Relaxed structures from a DFT study of TiCl4 adsorbed on Al-terminated γ-TiAl(110) precovered with 8.8 H per nm²

They can include metastable forms and reference structures, such as a clean host or a free molecule. Learned potentials proposed many of the starting structures, and made any amorphous part.

A slab (Al48Cl4H12Ti37, net moment 0.2 μB), relaxed in rev-vdW-DF2 with the first 48 atoms held:
101
Lattice="12.1905 0 0 -4.0635 11.2331 0 0 0 25" pbc="T T F"
Al 0 1.404 6
Al 4.064 1.404 6
Al 8.127 1.404 6
Al 0 4.212 6
Al 4.064 4.212 6
Al 8.127 4.212 6
Al 0 7.021 6
Al 4.064 7.021 6
Al 8.127 7.021 6
Al 0 9.829 6
Al 4.064 9.829 6
Al 8.127 9.829 6
Ti 2.032 0 7.404
Ti 6.095 0 7.404
Ti 10.159 0 7.404
Ti 2.032 2.808 7.404
Ti 6.095 2.808 7.404
Ti 10.159 2.808 7.404
Ti -2.032 5.617 7.404
Ti 2.032 5.617 7.404
Ti 6.095 5.617 7.404
Ti -2.032 8.425 7.404
Ti 2.032 8.425 7.404
Ti 6.095 8.425 7.404
Al 0 1.404 8.808
Al 4.064 1.404 8.808
Al 8.127 1.404 8.808
Al 0 4.212 8.808
Al 4.064 4.212 8.808
Al 8.127 4.212 8.808
Al 0 7.021 8.808
Al 4.064 7.021 8.808
Al 8.127 7.021 8.808
Al 0 9.829 8.808
Al 4.064 9.829 8.808
Al 8.127 9.829 8.808
Ti 2.032 0 10.212
Ti 6.095 0 10.212
Ti 10.159 0 10.212
Ti 2.032 2.808 10.212
Ti 6.095 2.808 10.212
Ti 10.159 2.808 10.212
Ti -2.032 5.617 10.212
Ti 2.032 5.617 10.212
Ti 6.095 5.617 10.212
Ti -2.032 8.425 10.212
Ti 2.032 8.425 10.212
Ti 6.095 8.425 10.212
Al -0.025 1.395 11.58
Al 4.067 1.382 11.611
Al 8.155 1.449 11.611
Al 0.029 4.233 11.617
Al 4.027 4.203 11.627
Al 8.131 4.237 11.634
Al 0.036 7.03 11.627
Al 4.034 7 11.617
Al 8.123 6.996 11.634
Al 4.089 9.838 11.58
Al 8.099 9.784 11.611
Al -0.004 9.851 11.611
Ti 10.158 0 13.046
Ti 6.247 0.057 13.046
Ti 1.991 2.737 13.005
Ti 2.072 8.496 13.005
Ti -2.183 11.176 13.046
Ti 6.085 2.824 13.088
Ti 10.208 2.859 13.083
Ti -1.9 5.642 13.084
Ti 5.963 5.591 13.084
Ti -2.02 8.41 13.088
Ti 6.045 8.374 13.083
Ti 2.031 5.617 13.242
Al 4.034 1.316 14.253
Al -0.03 1.373 14.303
H 1.879 1.358 14.327
H 10.117 1.417 14.339
Al 8.139 4.283 14.284
Al 8.115 6.95 14.283
H 6.139 9.817 14.34
Al 0.029 9.918 14.253
H 2.184 9.875 14.327
Al 4.093 9.86 14.303
H 6.34 1.435 14.372
H 5.758 4.202 14.407
H 10.46 4.249 14.401
H -1.694 7.031 14.407
H 5.793 6.984 14.401
H -2.276 9.798 14.372
Al 0.116 4.142 14.482
Al 3.917 4.075 14.48
Al 3.946 7.091 14.482
Al 0.146 7.158 14.481
Al 8.183 1.483 14.706
Al 8.072 9.75 14.705
Ti 2.032 5.616 16.07
H 8.227 1.415 16.306
H 8.028 9.819 16.306
Cl 0.337 4.013 16.801
Cl 3.693 3.983 16.801
Cl 0.37 7.25 16.801
Cl 3.725 7.221 16.8

A slab (Al48Cl4H12Ti37, net moment 0.5 μB), relaxed in rev-vdW-DF2 with the first 48 atoms held:
101
Lattice="12.1905 0 0 -4.0635 11.2331 0 0 0 25" pbc="T T F"
Al 0 1.404 6
Al 4.064 1.404 6
Al 8.127 1.404 6
Al 0 4.212 6
Al 4.064 4.212 6
Al 8.127 4.212 6
Al 0 7.021 6
Al 4.064 7.021 6
Al 8.127 7.021 6
Al 0 9.829 6
Al 4.064 9.829 6
Al 8.127 9.829 6
Ti 2.032 0 7.404
Ti 6.095 0 7.404
Ti 10.159 0 7.404
Ti 2.032 2.808 7.404
Ti 6.095 2.808 7.404
Ti 10.159 2.808 7.404
Ti -2.032 5.617 7.404
Ti 2.032 5.617 7.404
Ti 6.095 5.617 7.404
Ti -2.032 8.425 7.404
Ti 2.032 8.425 7.404
Ti 6.095 8.425 7.404
Al 0 1.404 8.808
Al 4.064 1.404 8.808
Al 8.127 1.404 8.808
Al 0 4.212 8.808
Al 4.064 4.212 8.808
Al 8.127 4.212 8.808
Al 0 7.021 8.808
Al 4.064 7.021 8.808
Al 8.127 7.021 8.808
Al 0 9.829 8.808
Al 4.064 9.829 8.808
Al 8.127 9.829 8.808
Ti 2.032 0 10.212
Ti 6.095 0 10.212
Ti 10.159 0 10.212
Ti 2.032 2.808 10.212
Ti 6.095 2.808 10.212
Ti 10.159 2.808 10.212
Ti -2.032 5.617 10.212
Ti 2.032 5.617 10.212
Ti 6.095 5.617 10.212
Ti -2.032 8.425 10.212
Ti 2.032 8.425 10.212
Ti 6.095 8.425 10.212
Al 0.029 1.427 11.616
Al 4.034 1.412 11.621
Al 8.129 1.406 11.642
Al 0.031 4.214 11.627
Al 4.042 4.207 11.621
Al 8.122 4.182 11.629
Al -0.01 7.027 11.603
Al 4.088 7.039 11.597
Al 8.114 6.978 11.608
Al -0.011 9.81 11.59
Al 8.123 9.821 11.576
Al 4.085 9.854 11.616
Ti 2.062 5.673 13.019
Ti -2.155 8.371 13.043
Ti 2.055 8.454 13.02
Ti -2.054 11.194 13.005
Ti 6.007 0.006 13.071
Ti 10.249 0.027 13.084
Ti 5.989 2.791 13.084
Ti 10.26 2.809 13.079
Ti 6.069 5.587 13.092
Ti 10.146 5.584 13.087
Ti 6.162 8.419 13.059
Ti 2.046 2.804 13.268
Al 8.133 1.411 14.299
Al 8.125 4.126 14.296
H 6.304 7.006 14.343
Al 0.005 7.071 14.256
H 2.195 7.058 14.325
Al 4.097 7.097 14.293
H -1.993 9.804 14.31
Al -0.025 9.752 14.269
H 2.193 9.837 14.336
H 6.319 9.825 14.344
Al 8.173 9.804 14.301
Al 4.107 9.884 14.31
H 2.042 1.321 14.409
H 5.91 1.395 14.403
H 10.369 1.423 14.402
H 5.852 4.188 14.405
H 10.436 4.198 14.4
H -2.157 6.989 14.369
Al 4.038 1.321 14.479
Al 0.037 1.362 14.472
Al 0.105 4.324 14.461
Al 3.987 4.301 14.479
Al 8.148 6.945 14.719
Ti 2.036 2.914 16.083
H 8.11 7.014 16.32
Cl 0.349 1.235 16.764
Cl 3.709 1.217 16.767
Cl 0.332 4.486 16.8
Cl 3.751 4.475 16.811

A slab (Al48Cl4H12Ti37), relaxed in rev-vdW-DF2 with the first 48 atoms held:
101
Lattice="12.1905 0 0 -4.0635 11.2331 0 0 0 25" pbc="T T F"
Al 0 1.404 6
Al 4.064 1.404 6
Al 8.127 1.404 6
Al 0 4.212 6
Al 4.064 4.212 6
Al 8.127 4.212 6
Al 0 7.021 6
Al 4.064 7.021 6
Al 8.127 7.021 6
Al 0 9.829 6
Al 4.064 9.829 6
Al 8.127 9.829 6
Ti 2.032 0 7.404
Ti 6.095 0 7.404
Ti 10.159 0 7.404
Ti 2.032 2.808 7.404
Ti 6.095 2.808 7.404
Ti 10.159 2.808 7.404
Ti -2.032 5.617 7.404
Ti 2.032 5.617 7.404
Ti 6.095 5.617 7.404
Ti -2.032 8.425 7.404
Ti 2.032 8.425 7.404
Ti 6.095 8.425 7.404
Al 0 1.404 8.808
Al 4.064 1.404 8.808
Al 8.127 1.404 8.808
Al 0 4.212 8.808
Al 4.064 4.212 8.808
Al 8.127 4.212 8.808
Al 0 7.021 8.808
Al 4.064 7.021 8.808
Al 8.127 7.021 8.808
Al 0 9.829 8.808
Al 4.064 9.829 8.808
Al 8.127 9.829 8.808
Ti 2.032 0 10.212
Ti 6.095 0 10.212
Ti 10.159 0 10.212
Ti 2.032 2.808 10.212
Ti 6.095 2.808 10.212
Ti 10.159 2.808 10.212
Ti -2.032 5.617 10.212
Ti 2.032 5.617 10.212
Ti 6.095 5.617 10.212
Ti -2.032 8.425 10.212
Ti 2.032 8.425 10.212
Ti 6.095 8.425 10.212
Al -0.004 1.379 11.625
Al 4.086 1.408 11.586
Al 8.109 1.456 11.619
Al 0.033 4.191 11.638
Al 4.037 4.229 11.616
Al 8.123 4.247 11.637
Al 0.037 6.986 11.612
Al 4.026 7.005 11.61
Al 0.017 9.823 11.563
Al 4.053 9.848 11.572
Al 8.12 9.816 11.641
Al 8.126 7.027 11.655
Ti 6.106 0.055 13.021
Ti 2.131 2.724 13.04
Ti 2.036 8.459 12.987
Ti -1.913 11.199 13.03
Ti 10.034 0.028 13.066
Ti 10.144 2.823 13.11
Ti 6.014 2.871 13.086
Ti -1.915 5.604 13.092
Ti 5.981 5.653 13.083
Ti -1.912 8.396 13.078
Ti 5.966 8.43 13.085
Ti 2.023 5.582 13.229
Al 0.022 1.284 14.258
H 2.255 1.347 14.345
Al 8.107 4.317 14.294
Al 8.122 7.046 14.298
H -1.81 9.82 14.349
Al 0.077 9.841 14.269
Al 8.129 9.8 14.295
H 2.04 9.864 14.291
Al 3.988 9.888 14.287
H 6.057 1.437 14.358
H 9.883 1.419 14.379
H 10.493 4.211 14.416
H 5.806 4.26 14.406
H -1.671 7 14.393
H 5.731 7.034 14.401
H 5.867 9.855 14.361
Al 0.148 4.045 14.481
Al 3.957 4.167 14.498
Al 0.156 7.08 14.475
Al 3.9 7.104 14.47
Al 4.104 1.35 14.674
Al 8.052 1.5 14.705
Ti 2.028 5.616 16.069
H 4.141 1.189 16.267
H 7.988 1.4 16.303
Cl 0.404 3.958 16.804
Cl 3.771 4.137 16.826
Cl 0.308 7.197 16.796
Cl 3.633 7.343 16.775

A slab (Al48Cl4H12Ti37, net moment 0.4 μB), relaxed in rev-vdW-DF2 with the first 48 atoms held:
101
Lattice="12.1905 0 0 -4.0635 11.2331 0 0 0 25" pbc="T T F"
Al 0 1.404 6
Al 4.064 1.404 6
Al 8.127 1.404 6
Al 0 4.212 6
Al 4.064 4.212 6
Al 8.127 4.212 6
Al 0 7.021 6
Al 4.064 7.021 6
Al 8.127 7.021 6
Al 0 9.829 6
Al 4.064 9.829 6
Al 8.127 9.829 6
Ti 2.032 0 7.404
Ti 6.095 0 7.404
Ti 10.159 0 7.404
Ti 2.032 2.808 7.404
Ti 6.095 2.808 7.404
Ti 10.159 2.808 7.404
Ti -2.032 5.617 7.404
Ti 2.032 5.617 7.404
Ti 6.095 5.617 7.404
Ti -2.032 8.425 7.404
Ti 2.032 8.425 7.404
Ti 6.095 8.425 7.404
Al 0 1.404 8.808
Al 4.064 1.404 8.808
Al 8.127 1.404 8.808
Al 0 4.212 8.808
Al 4.064 4.212 8.808
Al 8.127 4.212 8.808
Al 0 7.021 8.808
Al 4.064 7.021 8.808
Al 8.127 7.021 8.808
Al 0 9.829 8.808
Al 4.064 9.829 8.808
Al 8.127 9.829 8.808
Ti 2.032 0 10.212
Ti 6.095 0 10.212
Ti 10.159 0 10.212
Ti 2.032 2.808 10.212
Ti 6.095 2.808 10.212
Ti 10.159 2.808 10.212
Ti -2.032 5.617 10.212
Ti 2.032 5.617 10.212
Ti 6.095 5.617 10.212
Ti -2.032 8.425 10.212
Ti 2.032 8.425 10.212
Ti 6.095 8.425 10.212
Al -0.008 1.41 11.636
Al 4.063 1.413 11.643
Al 8.134 1.418 11.617
Al 0.018 4.187 11.618
Al 4.041 4.182 11.62
Al 8.129 4.229 11.625
Al 0.006 7.032 11.586
Al 4.06 7.02 11.584
Al 8.121 7 11.616
Al 0.009 9.834 11.59
Al 4.069 9.838 11.596
Al 8.11 9.818 11.591
Ti 2.031 5.626 13.009
Ti -2.021 8.421 13.032
Ti 2.077 8.443 13.027
Ti 6.095 8.404 13.034
Ti -2.048 11.201 13.007
Ti 6.168 0.031 13.083
Ti 10.122 0.006 13.091
Ti 6.133 2.813 13.087
Ti 10.133 2.813 13.087
Ti -1.917 5.606 13.075
Ti 6.001 5.593 13.08
Ti 2.005 2.76 13.244
Al 8.126 4.275 14.305
H -2.175 7.025 14.327
H 1.883 7.023 14.302
H 5.855 7.019 14.334
Al 8.102 6.978 14.304
Al 0 7.081 14.289
Al 4.002 7.051 14.298
H -2.246 9.83 14.327
Al -0.007 9.822 14.259
H 1.918 9.84 14.331
Al 4.027 9.819 14.332
H 5.88 9.808 14.338
Al 8.077 9.781 14.279
Al -0.057 1.336 14.448
H 1.983 1.323 14.439
Al 4.092 1.341 14.422
H 6.208 1.423 14.416
H 10.063 1.415 14.412
Al 3.97 4.236 14.449
H 5.853 4.191 14.401
H 10.371 4.202 14.398
Al 0.07 4.255 14.468
Al 8.126 1.442 14.737
Ti 2.026 2.825 16.034
H 8.147 1.406 16.34
Cl 0.323 1.178 16.739
Cl 3.731 1.183 16.725
Cl 0.334 4.42 16.789
Cl 3.72 4.418 16.775

A slab (Al48H12Ti36), relaxed in rev-vdW-DF2 with the first 48 atoms held:
96
Lattice="12.1905 0 0 -4.0635 11.2331 0 0 0 25" pbc="T T F"
Al 0 1.404 6
Al 4.064 1.404 6
Al 8.127 1.404 6
Al 0 4.212 6
Al 4.064 4.212 6
Al 8.127 4.212 6
Al 0 7.021 6
Al 4.064 7.021 6
Al 8.127 7.021 6
Al 0 9.829 6
Al 4.064 9.829 6
Al 8.127 9.829 6
Ti 2.032 0 7.404
Ti 6.095 0 7.404
Ti 10.159 0 7.404
Ti 2.032 2.808 7.404
Ti 6.095 2.808 7.404
Ti 10.159 2.808 7.404
Ti -2.032 5.617 7.404
Ti 2.032 5.617 7.404
Ti 6.095 5.617 7.404
Ti -2.032 8.425 7.404
Ti 2.032 8.425 7.404
Ti 6.095 8.425 7.404
Al 0 1.404 8.808
Al 4.064 1.404 8.808
Al 8.127 1.404 8.808
Al 0 4.212 8.808
Al 4.064 4.212 8.808
Al 8.127 4.212 8.808
Al 0 7.021 8.808
Al 4.064 7.021 8.808
Al 8.127 7.021 8.808
Al 0 9.829 8.808
Al 4.064 9.829 8.808
Al 8.127 9.829 8.808
Ti 2.032 0 10.212
Ti 6.095 0 10.212
Ti 10.159 0 10.212
Ti 2.032 2.808 10.212
Ti 6.095 2.808 10.212
Ti 10.159 2.808 10.212
Ti -2.032 5.617 10.212
Ti 2.032 5.617 10.212
Ti 6.095 5.617 10.212
Ti -2.032 8.425 10.212
Ti 2.032 8.425 10.212
Ti 6.095 8.425 10.212
Al 0.006 1.414 11.604
Al 4.06 1.398 11.604
Al 8.128 1.403 11.616
Al 0.013 4.226 11.616
Al 4.057 4.224 11.612
Al 8.123 4.191 11.612
Al -0.018 7.023 11.624
Al 4.091 7.029 11.62
Al 8.122 7.007 11.598
Al -0.011 9.818 11.611
Al 4.079 9.826 11.613
Al 8.125 9.839 11.595
Ti 2.039 2.808 13.049
Ti 2.048 5.666 13.047
Ti 2.027 8.433 13.048
Ti -2.058 11.227 13.049
Ti 10.156 0.008 13.06
Ti 6.034 2.798 13.058
Ti 10.19 2.812 13.057
Ti 6.152 5.617 13.075
Ti 10.087 5.614 13.071
Ti -2.151 8.399 13.068
Ti 6.187 8.42 13.088
Ti 1.996 11.215 13.058
Al 0.062 1.419 14.337
H 2.222 1.394 14.32
Al 4.083 1.379 14.337
H 6.279 1.388 14.332
Al 8.159 1.41 14.318
H 10.408 1.409 14.334
Al 8.128 4.147 14.307
H 10.433 4.216 14.345
Al 0.119 4.252 14.35
Al -0.005 7.035 14.305
Al 4.106 7.039 14.321
H 2.183 7.053 14.344
H -1.913 9.815 14.328
Al -0.001 9.792 14.318
H 2.257 9.825 14.339
Al 4.121 9.82 14.322
Al 8.176 9.869 14.346
Al 3.979 4.237 14.353
H 5.901 4.208 14.352
H -2.16 7.007 14.376
H 6.331 7.01 14.369
H 6.339 9.843 14.354
Al 8.157 6.984 14.749
H 8.14 7.014 16.354
